DFT results

When ordered Ga<sub>0.5</sub>Al<sub>0.5</sub>Sb (P-4m2, tetragonal) is calculated with PBE, the m<sub>e</sub>* is 0.03 m_e.

We ran PBEsol+D3 on ordered In<sub>0.25</sub>Al<sub>0.75</sub>P (P-4m2, tetragonal) (lattice parameters set to InGa<sub>3</sub>P<sub>4</sub> values) and found that its m<sub>e</sub>* is 0.32 m_e.

We ran PBE+D3 on 2H-tin disulfide (P-3m1, trigonal) ((0001) in-plane biaxial strain of -3%, no out-of-plane cell relaxation) and found that its m<sub>e</sub>* is 0.34 m_e.

When HgCdMgS<sub>3</sub> (P3m1, trigonal) is calculated with PBEsol, the m<sub>e</sub>* is 0.10 m_e.

We ran PBEsol on rock salt zinc oxide (Fm-3m, cubic) (at 12 gigapascals) and found that its m<sub>e</sub>* is 0.21 m_e. In the lab, ZnO (phase not stated) at ambient pressure shows an electron mass of 0.27 m_e (4 K).

We ran PBEsol on rutile magnesium fluoride (P4<sub>2</sub>/mnm, tetragonal) (uniaxial strain ∥ [001]: -1%) and found that its m<sub>e</sub>* is 0.52 m_e.

We ran r2SCAN on Zn<sub>2</sub>MgTe<sub>3</sub> (P3m1, trigonal) and found that its m<sub>e</sub>* is 0.14 m_e.

When carobbiite (potassium fluoride) is calculated with PBE, the m<sub>e</sub>* is 0.55 m_e.

When sodium azide (R-3m, rhombohedral) (uniaxial strain ∥ [0001]: +2%) is calculated with mBJ, the m<sub>e</sub>* is 2.12 m_e.

We ran LDA on vacancy-ordered double perovskite Cs2SnCl6 (Fm-3m) and found that its m<sub>e</sub>* is 0.55 m_e.

When LiKTe (P4/nmm, tetragonal) (at 4 gigapascals) is calculated with vdW-DF-C09, the m<sub>e</sub>* is 0.37 m_e.

We ran LDA on RbLiSe (P4/nmm) and found that its m<sub>e</sub>* is 0.25 m_e.

When ZnCa<sub>2</sub>P<sub>2</sub> (I4/mmm, tetragonal) is calculated with r2SCAN, the m<sub>e</sub>* is 0.75 m_e.

When ordered KI<sub>0.25</sub>Cl<sub>0.75</sub> (Pm-3m, cubic) is calculated with PBE, the m<sub>e</sub>* is 0.43 m_e.

When ZrSiC<sub>2</sub> (P3m1, trigonal) (uniaxial strain ∥ [11-20]: -1.2%) is calculated with PW91 (remark: doubtful), the m<sub>e</sub>* is 0.23 m_e.

When AlBPSb (P3m1, trigonal) is calculated with LDA, the m<sub>e</sub>* is 0.26 m_e.